Calculated properties

When HfVF6 (Fm-3m) is calculated with r²SCAN+U, the average net Bader charge per Hf atom is 2.93 e, the average net Bader charge per V atom is 1.69 e and the average net Bader charge per F atom is -0.77 e.
We ran r²SCAN+rVV10 on CrRhTe4 (P2/m) and found that its average net Bader charge per Cr atom is 0.92 e, its average net Bader charge per Rh atom is -0.19 e and its average net Bader charge per Te atom is -0.18 e.
We ran r²SCAN+rVV10 on Ba2 Pa1 Sb3 (No. 12) and found that its average net Bader charge per Ba atom is 1.30 e, its average net Bader charge per Pa atom is 1.71 e and its average net Bader charge per Sb atom is -1.44 e.
When Hf2 Ir1 Rh1 (No. 63) is calculated with DFT-r2SCAN, the average net Bader charge per Hf atom is 1.74 e, the average net Bader charge per Rh atom is -1.36 e and the average net Bader charge per Ir atom is -2.12 e.
When Al1 La1 Y1 (No. 107) is calculated with DFT-r2SCAN, the average net Bader charge per La atom is 0.61 e, the average net Bader charge per Y atom is 0.84 e and the average net Bader charge per Al atom is -1.45 e.
We ran DFT-r2SCAN on In1 Pd6 Y1 (No. 123) and found that its average net Bader charge per Y atom is 1.73 e, its average net Bader charge per Pd atom is -0.43 e and its average net Bader charge per In atom is 0.83 e.
When Li1 O4 Ru1 Sn1 (No. 74) is calculated with DFT-r2SCAN, the average net Bader charge per Li atom is 0.91 e, the average net Bader charge per Sn atom is 2.48 e, the average net Bader charge per Ru atom is 1.45 e and the average net Bader charge per O atom is -1.21 e.
When P1 Ta1 (No. 187) is calculated with DFT-r2SCAN, the average net Bader charge per Ta atom is 1.33 e and the average net Bader charge per P atom is -1.33 e.
We ran r²SCAN+U on GdYb2VO6 (C2/m) and found that its average net Bader charge per Gd atom is 2.08 e, its average net Bader charge per Yb atom is 1.91 e, its average net Bader charge per V atom is 2.21 e and its average net Bader charge per O atom is -1.35 e.
When Cl6 Li1 Na1 Os1 (No. 163) is calculated with DFT-r2SCAN, the average net Bader charge per Na atom is 0.89 e, the average net Bader charge per Li atom is 0.91 e, the average net Bader charge per Os atom is 1.55 e and the average net Bader charge per Cl atom is -0.56 e.
We ran DFT-r2SCAN on Ca1 Ni2 Pd1 (No. 166) and found that its average net Bader charge per Ca atom is 1.33 e, its average net Bader charge per Ni atom is -0.32 e and its average net Bader charge per Pd atom is -0.70 e.
We ran DFT-r2SCAN on Cu2 Ga3 Y1 (No. 12) and found that its average net Bader charge per Y atom is 1.70 e, its average net Bader charge per Cu atom is -0.52 e and its average net Bader charge per Ga atom is -0.22 e.
We ran DFT-r2SCAN on Bi1 Ir1 O6 Sc1 (No. 163) and found that its average net Bader charge per Bi atom is 2.13 e, its average net Bader charge per Sc atom is 2.11 e, its average net Bader charge per Ir atom is 2.24 e and its average net Bader charge per O atom is -1.08 e.
We ran DFT-r2SCAN on Sb2 Sc1 Zn1 (No. 8) and found that its average net Bader charge per Sc atom is 1.50 e, its average net Bader charge per Zn atom is 0.09 e and its average net Bader charge per Sb atom is -0.80 e.
We ran DFT-r2SCAN on Al2 Ti3 Zn4 (No. 12) and found that its average net Bader charge per Ti atom is 1.10 e, its average net Bader charge per Zn atom is -1.08 e and its average net Bader charge per Al atom is 0.50 e.
When Cu3InSe4 (I-42m) is calculated with DFT-r2SCAN, the average net Bader charge per Cu atom is 0.48 e, the average net Bader charge per In atom is 1.10 e and the average net Bader charge per Se atom is -0.64 e.
When Al2 Hf3 N1 Ni1 (No. 227) is calculated with DFT-r2SCAN, the average net Bader charge per Hf atom is 1.34 e, the average net Bader charge per Ni atom is -2.65 e, the average net Bader charge per Al atom is 0.31 e and the average net Bader charge per N atom is -1.98 e.
We ran r²SCAN+rVV10 on C17H19ClN2O (P-1) and found that its average net Bader charge per C atom is 0.09 e, its average net Bader charge per H atom is 0.06 e, its average net Bader charge per O atom is -1.21 e, its average net Bader charge per N atom is -0.59 e and its average net Bader charge per Cl atom is -0.25 e.
We ran r²SCAN+rVV10 on Np3 Rb3 S8 Sn1 (No. 166) and found that its average net Bader charge per Rb atom is 0.81 e, its average net Bader charge per Np atom is 1.94 e, its average net Bader charge per Sn atom is 1.37 e and its average net Bader charge per S atom is -1.20 e.
When Cu2 Hf2 In1 (No. 127) is calculated with DFT-r2SCAN, the average net Bader charge per Hf atom is 1.49 e, the average net Bader charge per Cu atom is -1.25 e and the average net Bader charge per In atom is -0.50 e.
We ran r²SCAN+rVV10 on K2HoErTe4 (P2/m) and found that its average net Bader charge per K atom is 0.79 e, its average net Bader charge per Ho atom is 1.81 e, its average net Bader charge per Er atom is 1.81 e and its average net Bader charge per Te atom is -1.30 e.
We ran r²SCAN+U on Fe2 O8 Sr3 Y1 (No. 8) and found that its average net Bader charge per Sr atom is 1.59 e, its average net Bader charge per Y atom is 2.19 e, its average net Bader charge per Fe atom is 1.91 e and its average net Bader charge per O atom is -1.35 e.
When CsScGeCl6 (P312) is calculated with r²SCAN+rVV10, the average net Bader charge per Cs atom is 0.90 e, the average net Bader charge per Sc atom is 2.01 e, the average net Bader charge per Ge atom is 1.21 e and the average net Bader charge per Cl atom is -0.69 e.
We ran DFT-r2SCAN on La1 Mg4 Ni2 (No. 65) and found that its average net Bader charge per La atom is 1.40 e, its average net Bader charge per Mg atom is 0.94 e and its average net Bader charge per Ni atom is -2.58 e.